Crystal, Case, Method, Remark, Result
"bare Si(100), with buckled dimers (p(2×2))", "surface Si atom (bonded to 3 Si, and to C of the adsorbate; 0.3 Å below the adsorbate-free surface's top heavy atom; one of 2 alike) beside intact adsorbed aniline, coverage 0.85 per nm²", PBEsol ΔSCF on r²SCAN+rVV10 geometries, -, "Si 2p3/2 core ionization energy (relative to the vacuum level of the surface with no adsorbate, calibrated using one experimental peak) 104.52 eV; ΔBE(Si 2p3/2) vs. the substrate peak 0.18 eV"
gas-phase reaction IrF2 → IrF + F, -, PBE0-D3(BJ), -, "R(Ir-F_LG) in the reactant, LG = leaving group 1.836 angstrom; total Wiberg-Mayer bond index to the leaving ligand 0.74; relaxed force constant (1/compliance constant) of the scissile bond 498 N/m; Bader fragment charge of the leaving ligand before dissociation -0.60 e; D_e (frozen fragment geometries) 504 kJ/mol"
gaseous Ga(O2CH)3, name: tris(formato)gallium, ωB97M-V without VV10//ωB97X-D3(BJ), not checked against measurements, static isotropic electronic polarizability α_iso 10.9 Å³
organosilicate glass (SiCOH) with two methyl groups to three Si (modelled as Si27C18O45H54), "reaction Si-CH3 + NH3 → Si-NH2 + CH4 of one molecule with one Si-CH3 bond, at one 1.84 Å bond picked as typical, with the attacked Si bonded to 3 O and 1 C, and the leaving C to 3 H and 1 Si at angles of 109°, 110° and 113° to the bond", PBE0-D3(BJ) on r²SCAN+rVV10 geometries, "barely checked against measurements; the glass is a bond-switching model; probably about 0.2 eV too low, to judge by coupled cluster on molecules", reaction barrier measured from the free molecule and the empty glass 2.33 eV; energy barrier relative to the most stable pre-reaction complex at the bond 2.59 eV
gas-phase reaction PdMe2(tmeda) → PdMe(tmeda) + Me, tmeda: tetramethylethylenediamine, ωB97M-V//PBE0-D3(BJ), not checked against measurements, "bond dissociation enthalpy, ΔH_298 254.2 kJ/mol; Gibbs free energy of reaction at 298 K and 1 bar 200 kJ/mol; Gibbs free energy of reaction at 500 K and 1 bar 163 kJ/mol; Gibbs free energy of reaction at 700 K and 1 bar 126 kJ/mol"
amorphous 1:1:2 indium-gallium-zinc oxide, "O atom (bonded to 1 In, 1 Ga and 1 Zn; 2.83 Å from the defect) at an O vacancy holding two H (charge 0; as two H on metals; the missing O was bonded to 1 In, 1 Ga and 2 Zn; nearest metals In at 1.9 Å, Zn at 2.4 Å, Zn at 2.4 Å, Ga at 2.7 Å and Zn at 3.4 Å)", DFT (r2SCAN), not checked against measurements; a learned potential made the glass; includes a lasting rearrangement of the glass; with the core hole its sign may differ, initial-state chemical shift of the O 1s binding energy from its mean in the defect-free film -0.14 eV; defect-induced initial-state shift in the O 1s binding energy of the same atom 0.23 eV
amorphous HfO2 with a surface OH density of 6.7 nm⁻², "C atom (in CH3O3S; bonded to 3 H and S) of reacted MeSO3H (split into CH3O3S (on Hf) and H (on O)), areal coverage of 0.84 per square nanometer", HSE06 ΔSCF on r²SCAN+rVV10 geometries, "its lab check passed, but had no case like this; one small patch, and a learned potential made the glass; other products may be lower", "C 1s core ionization energy (relative to the vacuum level of the surface with no adsorbate, calibrated using one experimental peak) 290.47 eV"
O-vacancy defect near the interface of an amorphous Al2O3 film on amorphous In3GaZn2O8, "2.6 Å into the amorphous In3GaZn2O8 from interface 1, total charge 0, reaction: the O vacancy + H2 → 2 H on its cations", hybrid DFT (HSE06), one path at one site in one model; not checked against measurements, ΔE_TS vs. neutral site + H2(g) 1.46 eV; relative energy of the final state (zero: separated neutral site and H2 gas molecule) 0.47 eV